{"compound": "NaAgBe2Cl6", "space_group": "C2/c", "method": "DFT (r2SCAN)", "calculated VBM–CBM gap [eV]": 4.21}
{"compound": "Au1 Ga1 Sc1 Zn1", "space_group": "F-43m, No. 216", "method": "DFT (r2SCAN)", "plasma frequency ωp [eV]": 5.94, "Fermi velocity vF (rms) [×10⁵ m/s]": 9.36, "product of electrical resistivity ρ and carrier mean free path λ [×10⁻¹⁶ Ω m²]": 13.1}
{"compound": "Cu1 Sc2 Se4", "space_group": "Fd-3m, No. 227", "method": "DFT (r2SCAN)", "interband contribution to ε2 at 0.5 eV": 26, "interband contribution to ε2 at 0.75 eV": 14, "interband contribution to ε2 at 1 eV": 5.3, "interband contribution to ε2 at 1.25 eV": 1.2, "interband contribution to ε2 at 1.5 eV": 0.93, "interband contribution to ε2 at 2 eV": 1.5}
{"compound": "B1 CeTe", "method": "r²SCAN+rVV10", "abs(m_spin) on Ce (SOC) [Bohr magnetons]": 1.19, "total spin moment (SOC included) [μB per formula unit]": 1.35}